Simulation summary

ZrMnZn$_{3}$Hg (space group R3m, no. 160) was studied in HSE06 (remark: doubtful: it includes the strain energy of another functional's geometry), where its formation energy per atom equals 0.01 eV atom⁻¹.
Within r²SCAN, CaCoSi (space group P4/nmm) (remark: doubtful: it includes the strain energy of another functional's geometry) is found to have a formation energy per atom of -0.47 eV atom⁻¹.
AuInGeSe$_{2}$S$_{2}$ (space group P$\bar{4}$, no. 81) (periodic 2/2 multilayer) was studied in SevenNet-l3i5 (machine-learned potential), where its formation energy per atom equals -0.28 eV atom⁻¹.
Within r²SCAN, LaZrCo$_{2}$Ge$_{2}$ (space group P$\bar{3}$m1, no. 164) is found to have a formation energy per atom of -0.63 eV atom⁻¹.